First-principles data

Compound	Symmetry	Case	Theory	Result
Be6Ni7Ge2	Fd-3m	-	DFT-PBE	cell volume per atom 10.1 A^3/atom
MgCdZn2O4	P3m1	-	DFT-PBEsol	electron effective mass m* 0.14 m0
Rb₄Pd₃Ni₃S₈	C2, #5	-1% isotropic strain within the (001) plane	DFT-r2SCAN	electron effective mass m* 1.12 m0
AlB₃As₄	Pmm2, #25	-	PBE+D4	cell volume per atom 19.2 A^3/atom